compound; system; functional; result
gaseous ZnH(OH); name: hydrido(hydroxo)zinc; ωB97M-V//ωB97X-D3(BJ); "O 2p share of the orbital emptied by vertical ionization 95 %; root-mean-square radius of the orbital emptied by vertical ionization 1.0 Å"
gaseous HCOOH; name: formic acid; ωB97M-V//ωB97X-D3(BJ); "O 2p share of the orbital emptied by vertical ionization 88 %; H 1s share of the orbital emptied by vertical ionization 9 %; root-mean-square radius of the orbital emptied by vertical ionization 1.2 Å"
gaseous InMe(OMe)2; name: dimethoxo(methyl)indium; ωB97M-V//ωB97X-D3(BJ); "O 2p share of the orbital emptied by vertical ionization 77 %; H 1s share of the orbital emptied by vertical ionization 14 %; C 2p share of the orbital emptied by vertical ionization 6 %; root-mean-square radius of the orbital emptied by vertical ionization 2.2 Å"
gaseous (SiMe2OMe)2O; name: 1,3-dimethoxytetramethyldisiloxane; ωB97M-V//ωB97X-D3(BJ); "O 2p share of the orbital emptied by vertical ionization 43 %; C 2p share of the orbital emptied by vertical ionization 39 %; H 1s share of the orbital emptied by vertical ionization 8 %; root-mean-square radius of the orbital emptied by vertical ionization 2.2 Å"
gaseous GeMe2(OMe)2; name: dimethoxydimethylgermane; ωB97M-V//ωB97X-D3(BJ); "O 2p share of the orbital emptied by vertical ionization 71 %; C 2p share of the orbital emptied by vertical ionization 13 %; H 1s share of the orbital emptied by vertical ionization 13 %; root-mean-square radius of the orbital emptied by vertical ionization 2.0 Å"
gaseous ReO3F; name: fluorotrioxorhenium; ωB97M-V//ωB97X-D3(BJ); "O 2p share of the orbital emptied by vertical ionization 98 %; root-mean-square radius of the orbital emptied by vertical ionization 1.6 Å"
gaseous Sn(OMe)4; name: tetramethoxotin; ωB97M-V//ωB97X-D3(BJ); "O 2p share of the orbital emptied by vertical ionization 78 %; H 1s share of the orbital emptied by vertical ionization 14 %; C 2p share of the orbital emptied by vertical ionization 6 %; root-mean-square radius of the orbital emptied by vertical ionization 1.9 Å"
gaseous TiOF2; name: difluorooxotitanium; ωB97M-V//ωB97X-D3(BJ); "O 2p share of the orbital emptied by vertical ionization 77 %; F 2p share of the orbital emptied by vertical ionization 11 %; Ti 3d share of the orbital emptied by vertical ionization 10 %; root-mean-square radius of the orbital emptied by vertical ionization 1.2 Å"
gaseous PdO; name: palladium monoxide; ωB97M-V//ωB97X-D3(BJ); "O 2p share of the orbital emptied by vertical ionization 76 %; Pd 4d share of the orbital emptied by vertical ionization 22 %; root-mean-square radius of the orbital emptied by vertical ionization 1.3 Å"
gaseous CF3OCHF2; name: difluoromethyl trifluoromethyl ether; ωB97M-V//ωB97X-D3(BJ); "O 2p share of the orbital emptied by vertical ionization 65 %; F 2p share of the orbital emptied by vertical ionization 29 %; root-mean-square radius of the orbital emptied by vertical ionization 1.4 Å"
gaseous VO(OMe)3; name: trimethoxooxovanadium; ωB97M-V//ωB97X-D3(BJ); "O 2p share of the orbital emptied by vertical ionization 80 %; H 1s share of the orbital emptied by vertical ionization 13 %; C 2p share of the orbital emptied by vertical ionization 6 %; root-mean-square radius of the orbital emptied by vertical ionization 2.3 Å"
gaseous SeO2(OH)2; name: dihydroxodioxoselenium; ωB97M-V//ωB97X-D3(BJ); "O 2p share of the orbital emptied by vertical ionization 98 %; root-mean-square radius of the orbital emptied by vertical ionization 1.6 Å"
gaseous InH(OMe)2; name: hydridodimethoxoindium; ωB97M-V//ωB97X-D3(BJ); "O 2p share of the orbital emptied by vertical ionization 78 %; H 1s share of the orbital emptied by vertical ionization 13 %; C 2p share of the orbital emptied by vertical ionization 5 %; root-mean-square radius of the orbital emptied by vertical ionization 1.8 Å"
gaseous In(OAc)3; name: tris(acetato)indium; ωB97M-V//ωB97X-D3(BJ); "O 2p share of the orbital emptied by vertical ionization 93 %; root-mean-square radius of the orbital emptied by vertical ionization 2.4 Å"
gaseous thd; name: the neutral radical of the 2,2,6,6-tetramethyl-3,5-heptanedionato ligand; ωB97M-V//ωB97X-D3(BJ); "O 2p share of the orbital emptied by vertical ionization 65 %; C 2p share of the orbital emptied by vertical ionization 28 %; root-mean-square radius of the orbital emptied by vertical ionization 1.8 Å"
gaseous CrO2H2; name: dihydridodioxochromium; ωB97M-V//ωB97X-D3(BJ); "O 2p share of the orbital emptied by vertical ionization 98 %; root-mean-square radius of the orbital emptied by vertical ionization 1.5 Å"